Computed values

r2SCANh predicts that CrTiSi3C5 (P3m1) (-1% biaxial strain in the (0001) plane) has a largest spin moment on one atom of 2.039 μB, an energy relative to the unstrained cell of 3.390 meV/atom and a mean in-plane stress, positive in tension of -4.973 GPa. HISS gives tantalum titanium silicide (TaTiSi) (I4/mmm) (remark: without LO-TO splitting) a top optical phonon of 441 cm-1. r2SCAN+D3(BJ) predicts that titanium niobium selenide (TiNbSe4) (P2/m) ((001) biaxial strain, ε = -1%) has a longest distance from Ti to its first shell of neighbours of 2.555 Å and a strain normal to the (001) plane of 0.605 %. HSE06 gives AlInGaBAs4 (Pm) (at p = 6 GPa) a longest distance from Ga to its first shell of neighbours of 2.467 Å and a change in volume of -6.482 %. optB86b-vdW predicts that HfNiCuIn (F-43m) has a density of states within about 0.2 eV of the Fermi level of 0.427 states/eV per atom and a mean Fermi velocity of 4.421 10⁵ m/s. PET-OMAD-S (machine-learned potential) predicts that scandium indium aluminum nitride (Sc2InAlN4) (P2/m) has a lowest optical phonon at the zone centre (negative if imaginary) of 152.7 cm⁻¹. r2SCAN+D4 gives cubic CaF2 (-1% uniaxial deformation along [110]) a lowest optical phonon at the zone centre (negative if imaginary) of 261.0 cm⁻¹, a mean electronic relative permittivity of 2.198 and a long-wavelength refractive index (mean over directions) of 1.483. In the lab, unstrained CaF2 (fluorite, Fm-3m) shows an electronic permittivity of 2.06 (at optical frequencies) and a refractive index of 1.41 (infrared window). r2SCAN+SOC gives strontium gold magnesium germanide (SrAu2MgGe) (Imm2) a volume of 22 Å³/atom. r2SCAN predicts that Cu2CaSiS3Se (Cm) has a hole mass (harmonic mean over directions) of 0.733 m_e. r2SCAN gives GaInAsSb (P3m1) an energy of formation of -0.3 eV/atom. r2SCAN predicts that Ge3TiO8 (P2/m) has a bulk modulus of 247 GPa. r2SCAN predicts that Cu2CdTiS2Se2 (Fmm2) has a lowest optical phonon at the zone centre (negative if imaginary) of 54.08 cm⁻¹. optB88-vdW gives Sn4SiGe5 (R3m) (remark: doubtful: it includes the strain energy of another functional's geometry) an energy of formation of 0.1 eV/atom. PBEsol predicts that intermetallic Mo2RuCu (P4mm) has a resistivity times mean free path, ρλ (mean over directions) of 9.951 10⁻¹⁶ Ω m², a resistivity times mean free path, ρλ (in the basal plane) of 9.781 10⁻¹⁶ Ω m², a resistivity times mean free path, ρλ (along c) of 10.31 10⁻¹⁶ Ω m², a Poisson's ratio (Hill average) of 0.390, a longitudinal speed of sound in a polycrystal of 5.731 km/s and a transverse speed of sound in a polycrystal of 2.438 km/s. r2SCAN predicts that intermetallic Ru2Ga3 (I4/mmm) (+0.75% uniaxial deformation along [100]) has a lattice constant c of 14.21 Å, a density of 9.885 g/cm³, a mean distance to the nearest neighbour of 2.579 Å, a shortest distance from Ru to its first shell of neighbours of 2.558 Å, a longest distance from Ru to its first shell of neighbours of 3.134 Å and a mean transverse strain of -0.230 %. r2SCAN+rVV10 gives TiWSe2Te2 (P-6m2) an energy of formation of -0.6 eV/atom. HSE06 predicts that MgInGaHfO6 (R3) (remark: doubtful: it includes the strain energy of another functional's geometry) has an energy of mixing from MgGa2HfO6 and MgIn2HfO6 in the R3 structure of 14.50 meV/atom. PBEsol gives Pb2Zn2S3Se (R3m) a volume of 26 Å³/atom. BEEF-vdW predicts that WMo2Cr (F-43m) (-0.75% biaxial strain in the (001) plane) has a calculated band gap of 0.0 eV. PBEsol gives BaZrO3 (I4/mcm) (+1.5% biaxial strain in the (001) plane) a strain normal to the (001) plane of -0.819 %. r2SCAN+rVV10 predicts that BiGaO2S (P4mm) has a hole mass (harmonic mean over directions) of 0.700 m_e. SG4 gives In2GeTe (I-42d) ((001) biaxial strain, ε = +0.8%) an energy relative to the unstrained cell of 0.628 meV/atom and a mean in-plane stress, positive in tension of 0.425 GPa. rSCAN gives intermetallic V3Mo (Fm-3m) a density of states within about 0.4 eV of the Fermi level of 1.369 states/eV per atom and an energy of mixing from Mo and V in the Im-3m structure of -66.29 meV/atom. PBEsol gives scandium hafnium titanium nitride (ScHfTi2N4) (P2/m) (remark: without LO-TO splitting) a top optical phonon of 609 cm-1. WC gives magnesium copper telluride (MgCuTe2) (Amm2) a density of states within about 0.2 eV of the Fermi level of 0.403 states/eV per atom and a mean Fermi velocity of 5.289 10⁵ m/s. HSE06 gives Ga5AlP2Sb4 (P3m1) a lowest optical phonon at the zone centre (negative if imaginary) of 33.74 cm⁻¹. PBEsol gives LaZr3N4 (Pm-3m) a density of states within about 0.2 eV of the Fermi level of 0.331 states/eV per atom, a shear modulus (Hill average) of 128.4 GPa, a Young's modulus (Hill average) of 322.6 GPa, an elastic constant C11 of 439.1 GPa, an elastic constant C12 of 111.7 GPa and an elastic constant C44 of 109.0 GPa. DD-r2SCANH gives ZnSnTeO6 (P312) (cell parameters taken from CdSnTeO6) a calculated band gap of 4.0 eV. PBEsol+DMFT predicts that scandium manganese silicide (ScMn2Si2) (I4/mmm) (cell parameters taken from DyMn2Si2) has a largest lasting moment of a d shell in the paramagnet of 1.909 μB and a largest instantaneous moment of a d shell of 2.589 μB. Stillinger-Weber (force field) predicts that Hg4S2SeTe (I-42m) has a volume of 28 Å³/atom. LDA gives Li2CaSiSe4 (I-4) a volume of 25 Å³/atom. PET-OMAD-S+D3(BJ) (machine-learned potential) gives Ca4P2ClBr (P2/m) (remark: without LO-TO splitting) a top optical phonon of 309 cm-1.